Within HSE06, WRu2In (space group P4/mmm) is found to have a volume of 15.6 Å³ per atom.

Within HISS, Fe2LaSiP (space group I4mm, no. 107) is found to have a volume of 15.4 Å³ per atom.

CaPN (space group P2_1/m, no. 11) was studied in PET-OMAD-S (machine-learned potential), where its volume equals 16.3 Å³ per atom.

Within PBEsol, VNbSe5 (space group C2, no. 5) is found to have a volume of 21.1 Å³ per atom.